{"formula": "a-AlOF", "case": "reaction Al* + F* + CH4(g) → Al(CH3)* + HF(g) at a top Al atom (originally bonded to 4 F and 2 O), surface: rebuilt, cell area: 1.39 nm²", "xc": "RPBE//r2SCAN+rVV10", "remark": "not checked against measurements; one site of one small amorphous model", "reaction energy of the ligand's uptake [eV]": 2.29}
{"formula": "elementary step MoHOF3* + H* → MoOF3* + H2* on Mo(110)", "xc": "optB88-vdW//rev-vdW-DF2", "remark": "the same calculation in rev-vdW-DF2 missed its lab check; only an estimate, as no saddle converged", "activation barrier from the separately adsorbed reactants [eV]": 0.85}
{"formula": "an extra Ir atom in amorphous Ta39Al14N47", "case": "relaxed from the largest voids, mean over sites", "xc": "RPBE on r2SCAN geometries", "remark": "the same calculation in r2SCAN missed its lab check; a learned potential made the glass; the glass settled further at some sites; single hops understate the barrier to diffusion", "barrier of the easiest single hop [eV]": 1.38, "solution energy at the easiest hop's saddle (against bulk Ir) [eV]": 2.20}
{"formula": "ruthenium aluminide (RuAl)", "sg": "Pm-3m", "case": "substitutional titanium on the aluminum site (TiAl)", "xc": "PBEsol on r2SCAN geometries", "remark": "not checked against measurements", "solution energy (against bulk Ti and bulk Al) [eV]": -0.58}
{"formula": "clean surface of InGaZnO4 in the amorphous phase", "case": "C atom (in C2H5O; bonded to 3 H and C) of reacted Si(OEt)4 (split into C6H15O3Si (on O and Zn) and C2H5O (on Zn)), coverage 0.86 × 10¹⁴ cm⁻²", "xc": "HSE06 ΔSCF on r2SCAN+rVV10 geometries", "remark": "not checked against measurements; one small patch, and a learned potential made the glass; other products may be lower", "core-level C 1s binding-energy shift (relative to C bonded to 3 H and C in gaseous Si(OEt)4) [eV]": -0.21}
{"formula": "gaseous N,N'-di-tert-butylacetamidine (HtBu-amd)", "case": "C atom (bonded to 2 N and C), one molecule in free space", "xc": "r2SCAN on r2SCAN+rVV10 geometries", "Bader charge of C (ground state) [e]": 1.25, "Bader charge of C (with the core hole, counting its charge) [e]": -0.16}
{"formula": "O_i point defect near the interface of a-HfO2 on a-InGaZnO4", "case": "distance to interface 1 = 3.9 Å, in a-HfO2, local coordination 3 Hf + 1 O at q = +2, 3 Hf at q = -2", "xc": "HISS", "remark": "one site in one model; not converged with the cell's size; the same calculation in HSE06 missed its lab check", "effective correlation energy U (charge +1) [eV]": 0.84, "effective correlation energy U (charge 0) [eV]": 0.76}
{"formula": "the gas-phase dissociative electron attachment e⁻ + AsH2Cl → AsHCl + H⁻", "xc": "ωB97M-V//ωB97X-D3(BJ)", "remark": "not checked against measurements", "thermochemical threshold energy at 0 K [eV]": 2.15}
{"formula": "aqueous SiH3-Br", "case": "before any attack on the bond shown by the dash", "xc": "B3LYP-D4/C-PCM", "Si-Br distance (bond to the leaving group) [Å]": 2.266}
{"formula": "missing Zr atom in amorphous Zr41Si11N48", "case": "sample mean, one value per site", "xc": "PBEsol on r2SCAN geometries", "remark": "not checked against measurements; a learned potential made the glass; sites were chosen for an easy hop of the host's atom", "barrier for a neighbouring Zr atom to hop in [eV]": 2.03}
{"formula": "the gas-phase reaction CHF3 → CHF2 + F", "xc": "optB88-vdW//PBE0-D3(BJ)", "remark": "not checked against measurements", "reaction enthalpy at 298 K [kJ/mol]": 528.3}
{"formula": "α-Al2O3(0001) with no adsorbates", "case": "reaction H2 → H* + H* (dissociative adsorption), slab model with a 1.37 nm² lateral cell", "xc": "ωB97M-V//r2SCAN+rVV10", "remark": "r2SCAN+rVV10 missed its lab check on barriers", "activation barrier (from the adsorbed state) [eV]": 0.87, "transition-state energy (relative to the separated reactants) [eV]": 0.66, "reverse barrier [eV]": 1.17}
{"formula": "pristine NiAl (110) facet", "case": "surface Ni atom (bonded to 6 Al and 4 Ni, and to Al of the adsorbate; 0.2 Å below the adsorbate-free surface's top heavy atom; one of 2 alike) beside intact adsorbed AlEt3, coverage 1.08 × 10¹⁴ cm⁻²", "xc": "RPBE ΔSCF on r2SCAN+rVV10 geometries", "remark": "its lab check passed, but had no case like this", "core-level Ni 2p3/2 binding energy (from the Fermi level, calibrated to one measured line) [eV]": 852.63, "core-level Ni 2p3/2 binding-energy shift (relative to the substrate's own line) [eV]": -0.24}
{"formula": "two-atom system of uncharged Be and Ag in free space", "case": "energies in the center-of-mass system, collision at zero impact parameter, lowest state found", "xc": "scalar-relativistic MP2", "remark": "not checked against measurements", "distance of closest approach (at 1 eV) [Å]": 1.593, "distance of closest approach (at 3 eV) [Å]": 1.466, "distance of closest approach (at 10 eV) [Å]": 1.248, "distance of closest approach (at 30 eV) [Å]": 1.019, "distance of closest approach (at 100 eV) [Å]": 0.777, "distance of closest approach (at 300 eV) [Å]": 0.557}
{"formula": "amorphous In-Ga-Zn oxide (In:Ga:Zn = 1:1:4)", "case": "Zn atom (bonded to 5 O at 2.00 to 2.24 Å), defect-free, quenched sample 1", "xc": "HSE06 on r2SCAN geometries", "remark": "such values missed their lab check; a learned potential made the glass", "quadrupole coupling C_Q of ⁶⁷Zn [MHz]": 13.8}
{"formula": "gaseous Mo(NH2)2⁻", "case": "quartet, anion of: diamidomolybdenum", "xc": "ωB97X-D3(BJ)", "zero-point energy [eV]": 1.312, "lowest harmonic wavenumber [cm-1]": 73, "highest harmonic wavenumber [cm-1]": 3613}